Calculated properties

α-cristobalite SiO2(101) slab terminated by 4.9 single Si–OH groups per nm² of surface, etch step (*O)3SiF + MeOH(g) → (*O)2SiF(OCH3) + *OH (MeOH breaking the Si-O back bond), 1.63 nm² cell; HSE06-D3(BJ)//r2SCAN+rVV10; calculated band gap of the thin slab before the reaction step, including surface states: 7.75 eV; HOMO level of the slab before the etch step (E_vac = 0): -9.15 eV; lowest unoccupied level of the slab relative to the vacuum level before reaction: -1.40 eV; calculated band gap of the thin slab at the transition state, including surface states: 7.64 eV; calculated gap between the highest occupied and lowest unoccupied levels of the thin slab with adsorbed products, including surface states: 7.52 eV
Si(111) surface with each topmost Si atom bonded to one H atom, etch step (*Si)GeHCl2 + HF(g) → *SiH + GeHCl2F(g) (HF breaking the last Ge-Si back bond), 1.15 nm² cell; HSE06-D3(BJ)//r2SCAN+rVV10 (remark: its k-points omit Γ, so the gap may be too wide); calculated band gap of the thin slab before the reaction step, including surface states: 1.85 eV; HOMO level of the slab before the etch step (E_vac = 0): -5.78 eV; lowest unoccupied level of the slab relative to the vacuum level before reaction: -3.93 eV; calculated band gap of the thin slab at the transition state, including surface states: 1.85 eV; calculated electronic gap of the thin product slab (surface states included, no gas-phase products present): 1.85 eV; highest occupied eigenvalue of the reacted slab, referenced to the vacuum level, with no gas-phase products present: -5.31 eV